r2SCAN-D4//ωB97X-D3(BJ) predicts that gaseous FeH2(CO)4 (name: tetracarbonyldihydridoiron) (remark: not checked against measurements) has a VIE of 9.57 eV and an adiabatic electron affinity including structural rearrangement of the anion of 0.80 eV. HSE06 on r2SCAN+rVV10 geometries predicts that a vertical heterostructure of one GaSe monolayer on one polar α-In2Se3-type Ga2Se3 monolayer (1×1 GaSe on the tetrahedral side of a 1×1 polar layer strained to match, P toward GaSe) (remark: not checked against measurements) has a calculated band gap Eg of 1.7 eV.